Calculated properties

Task: estimate the MEAM (force field) result for the (1 0 0) surface plane of TiCo<sub>5</sub> in Cmmm, orthorhombic (7.0 Å film).
Answer: surface energy per unit area 2.47 J/m^2

Q: What does LDA (VWN) give for the (1 1 0) surface plane of L21 ScCu<sub>2</sub>Al (6.5 Å film) (remark: doubtful: it includes the strain energy of another functional's geometry)?
A: The surface energy per unit area is 1.78 J/m^2.

Task: estimate the r2SCAN meta-GGA result for the (11-20) surface plane of Zn<sub>5</sub>S<sub>2</sub>SeTe<sub>2</sub> in R3m, rhombohedral (6.0 Å film).
Answer: surface energy per unit area 0.33 J/m^2

Task: estimate the r2SCAN meta-GGA result for the (0 1 0) surface plane of In<sub>3</sub>Al<sub>2</sub>P<sub>5</sub> in Cm, monoclinic (6.1 Å film).
Answer: surface energy per unit area 0.88 J/m^2

Q: What does r2SCAN meta-GGA give for the (11-20) surface plane of Hf<sub>2</sub>CSb in R-3m, rhombohedral (8.5 Å film)?
A: The surface energy per unit area is 1.72 J/m^2.

Q: What does HSE12 give for the (11-20) surface of LiReO3 in R3c (5.1 Å film) (remark: doubtful: it includes the strain energy of another functional's geometry)?
A: The surface energy per unit area is 0.98 J/m^2.

Q: What does MACE-MPA-0 (machine-learned potential) give for the (10-10) surface plane of WNi<sub>2</sub> in P6/mmm, hexagonal (10.5 Å film)?
A: The surface energy per unit area is 2.77 J/m^2.

Task: estimate the HSE06 hybrid DFT result for the (10-10) surface plane of ScAg<sub>3</sub>Zn<sub>2</sub> in P6<sub>3</sub>/mmc, hexagonal (11.6 Å film) (remark: doubtful: it includes the strain energy of another functional's geometry).
Answer: surface energy per unit area 1.10 J/m^2

Q: What does r2SCAN meta-GGA give for the (1 0 0) surface plane of CoNi<sub>3</sub>Cu<sub>2</sub> in Pmn2<sub>1</sub>, orthorhombic (6.2 Å film)?
A: The surface energy per unit area is 2.21 J/m^2.

Task: estimate the DFT (PBEsol) result for the (101) surface of TiTa4Mo5 in P4/mmm (9.4 Å film).
Answer: surface energy per unit area 3.31 J/m^2

Q: What does DFT-LDA give for the (1 1 0) surface plane of VRhSb in F-43m, cubic (8.5 Å film) (remark: doubtful: it includes the strain energy of another functional's geometry)?
A: The surface energy per unit area is 1.59 J/m^2.

Q: What does sX-LDA give for the (1 1 0) surface plane of Li<sub>2</sub>O in P4<sub>2</sub>/mnm, tetragonal (9.1 Å film) (remark: doubtful: it includes the strain energy of another functional's geometry)?
A: The surface energy per unit area is 0.86 J/m^2.

Q: What does DFT (PBEsol) give for the (1 1 0) surface plane of Ti<sub>4</sub>CO in I4<sub>1</sub>md, tetragonal (9.9 Å film)?
A: The surface energy per unit area is 2.93 J/m^2.

Q: What does r2SCAN meta-GGA give for the (1 0 0) surface plane of Zn<sub>2</sub>GaPN<sub>4</sub> in I-4, tetragonal (11.1 Å film)?
A: The surface energy per unit area is 2.94 J/m^2.

Task: estimate the vdW-DF3-opt1 result for the (110) surface of V2NiCu in P4/mmm (8.8 Å film) (remark: doubtful: it includes the strain energy of another functional's geometry).
Answer: surface energy per unit area 2.69 J/m^2

Task: estimate the r2SCAN+D3(BJ)-ATM result for the (1 0 1) surface plane of CaSc<sub>2</sub>In<sub>3</sub> in P4/mmm, tetragonal (13.6 Å film) (remark: doubtful: it includes the strain energy of another functional's geometry).
Answer: surface energy per unit area 1.16 J/m^2

Q: What does PET-OMat-S (machine-learned potential) give for the (0 0 1) surface plane of Nb<sub>5</sub>Ru<sub>6</sub>Pd in Immm, orthorhombic (6.4 Å film)?
A: The surface energy per unit area is 2.46 J/m^2.

Task: estimate the r2SCAN meta-GGA result for the (1 0 0) surface plane of Fe<sub>4</sub>CoPdNi<sub>2</sub> in I4mm, tetragonal (9.0 Å film).
Answer: surface energy per unit area 2.31 J/m^2

Q: What does DFT (PBEsol) give for the (0 1 0) surface plane of YScGe<sub>2</sub> in Pmc2<sub>1</sub>, orthorhombic (11.1 Å film)?
A: The surface energy per unit area is 1.62 J/m^2.

Q: What does mBEEF give for the (0 0 1) surface plane of KTlCl<sub>4</sub> in I4<sub>1</sub>/a, tetragonal (15.1 Å film) (remark: doubtful: it includes the strain energy of another functional's geometry)?
A: The surface energy per unit area is 0.12 J/m^2.

Q: What does DFT (PBEsol) give for the (1 0 0) surface plane of SrFe<sub>2</sub>NAs in Cmcm, orthorhombic (7.7 Å film)?
A: The surface energy per unit area is 1.58 J/m^2.

Q: What does OFR2 give for the (0 0 1) surface plane of MgScZn<sub>3</sub> in Cmcm, orthorhombic (8.7 Å film) (remark: doubtful: it includes the strain energy of another functional's geometry)?
A: The surface energy per unit area is 1.37 J/m^2.

Q: What does DFT (PBEsol) give for the (0 1 0) surface plane of Mn<sub>2</sub>Ag<sub>2</sub>AlS<sub>6</sub> in C2/m, monoclinic (10.1 Å film)?
A: The surface energy per unit area is 0.57 J/m^2.

Task: estimate the DFT (PBEsol) result for the (11-20) surface plane of ScZnIn in P6<sub>3</sub>mc, hexagonal (4.5 Å film).
Answer: surface energy per unit area 1.25 J/m^2